DFT results

an O vacancy near the nitrided SiO2/4H-SiC interface (polar faces) (0.9 Å into the amorphous SiO2 from interface 1, the Si face, (0001), of 4H-SiC against nitrided SiO2) was studied in HSE06 (remark: one site in one model; a metastable level; this method missed its lab check), where its Fermi level above the 4H-SiC VBM at which charge states +2 and +1 have equal formation energy equals 0.46 eV and its Fermi level above the 4H-SiC VBM at which charge states +1 and 0 have equal formation energy equals 0.03 eV.